First-principles data

formula, theory, remark, result
Ca2Si(100)/KAs(001), r2SCAN+rVV10 with HSE06 band edges, -, VBO (Ca2Si − KAs) 1.17 eV; CBO (Ca2Si − KAs) 0.50 eV
"F-43m AlP(100) on I-42d ZnGeP2(100), fit 3", r2SCAN+rVV10 with dielectric-dependent hybrid r2SCAN band edges, not checked against measurements, VBO (AlP − ZnGeP2) -0.81 eV; CBO (AlP − ZnGeP2) -0.14 eV